Task: estimate the r2SCAN result for slip by 1/3[2-1-10] on (0001) in SiC (space group P63mc) (4H polytype, in the shuffle set, with 2×10²⁰ free holes per cm³).
Answer: magnitude of the slip vector 3.078 Å

Q: What does r2SCAN give for glide on (110) with slip vector 1/2[1-10] in boron nitride (space group F-43m, #216)?
A: The magnitude of the slip vector is 2.552 Å.